Computed values

ωB97M-V//ωB97X-D3(BJ) gives the gas-phase oxidative addition of CH4 to Ru(tmm)(CO)2 to give RuH(CH3)(tmm)(CO)2 (tmm: trimethylenemethane) (remark: this method missed its lab check on transition metals' reaction enthalpies; a species has a lower, rearranged form) a reaction enthalpy ΔHr (298 K) of 190.9 kJ/mol, a Gibbs free energy of the products relative to the reactants at 100 °C and 1 bar of 238.6 kJ/mol, a Gibbs free energy of the products relative to the reactants at 200 °C and 1 bar of 251.4 kJ/mol, a Gibbs free energy of the products relative to the reactants at 300 °C and 1 bar of 263.9 kJ/mol and a Gibbs free energy of the products relative to the reactants at 400 °C and 1 bar of 276.1 kJ/mol.
r2SCAN+rVV10//PBE0-D3(BJ) gives the gas-phase reaction MoCp(CO)2(NO) → MoCp(CO)2 + NO (remark: not checked against measurements; a ground state's spin is unsure) a heat of reaction, ΔH, at 298 K of 371.4 kJ/mol.
ωB97M(2)//PBE0-D3(BJ) predicts that the gas-phase reaction PH2(OiPr) → PH + iPrOH (remark: not checked against measurements) has a ΔrH(298 K) of 221.6 kJ/mol.
CCSD(T)//PBE0-D3(BJ) predicts that the gas-phase reaction SiCl3OCH3 → SiCl3OCH2 + H (remark: not checked against measurements) has a heat of reaction, ΔH, at 298 K of 413.9 kJ/mol.